Computed values

| compound | case | method | remark | result |
|---|---|---|---|---|
| reaction Ti(CH3)(NH3)Cp2* → Ti(CH3)(NH2)Cp2* + H* on N/Ti-terminated TiN(100) | - | RPBE//rev-vdW-DF2 | this method puts whole depositions too far uphill | reaction energy for separately adsorbed reactants and products 0.13 eV |
| Ru(0001) + (2×2)-O_hcp at θ = 1/4 | reaction Ru(tmm)(CO)3 → Ru(tmm)(CO)2* + CO* (Ru(tmm)(CO)3 = tricarbonyl(trimethylenemethane)ruthenium), 1.01 nm² periodic slab model | RPBE//r2SCAN+rVV10 | not checked against measurements | ΔE_r for forming the adsorbed products from the non-interacting reactants -0.35 eV |
| the reaction Al(CH3)I* → Al(CH3)* + I* on Mo(111) | - | optB88-vdW//rev-vdW-DF2 | this method puts whole depositions too far uphill | reaction energy for separately adsorbed reactants and products -0.55 eV |
| amorphous SiO2 film surface with an areal OH density of 4.1/nm² | reaction [C4H9O3P]H* + Mo(NtBu)2(NMe2)2 → [C4H9O3P]Mo(NtBu)2(NMe2)* + HNMe2 (Mo(NtBu)2(NMe2)2 = bis(tert-butylimido)bis(dimethylamido)molybdenum) at a full inhibitor layer of butylphosphonic acid (bound by BuPO3H2 + OH* → PC4H10O3* + H2O; 3.4 per nm²), less one molecule per cell,, 1.45 nm² periodic slab model | optB88-vdW//r2SCAN+rVV10 | not checked against measurements; a chelated product may be lower; one patch of a glass that a learned potential made; the slab has a lower form | ΔE_r for forming the adsorbed products from the non-interacting reactants -2.33 eV; reaction energy from the separated reactants to the separated products -0.90 eV |